tetragonal rutile tin dioxide, N atom occupying an O lattice site (NO), charge state q = 0, spin S = 1/2 / HSE / on-site force constant of N (softest direction) 6.0 eV/Å² / on-site force constant of N (intermediate direction) 16.6 eV/Å² / on-site force constant of N (stiffest direction) 26.4 eV/Å²
BN (boron nitride) (space group F-43m) / HSE / on-site force constant of N (in any direction) 40.2 eV/Å²